First-principles data

compound; space group; case; method; remark; result
Sr2LaIrO6; P2_1/c; 193Ir Mössbauer spectrum; r2SCAN; -; "QS(Ir) 3.79 mm/s; Ir-site V_zz 23.2 ×10²¹ V/m²; EFG asymmetry parameter η at the Ir site 0.60"
Li2Sn(OH)6; P2_1/c; free holes; HSE06+SOC; The holes are so heavy that they may hop rather than move in bands, which the calculation assumes; (S²σ/τ)_max at T = 900 K 12 ×10¹⁰ W/(m K² s)
CaZrRuO6; P-31c; -; r2SCAN; -; "spin-wave stiffness 324 meV Å²; exchange stiffness A 2.2 pJ/m"
WB2/H-terminated diamond (001) interface; -; -; r2SCAN; -; areal energy density of the interface 1.75 J/m^2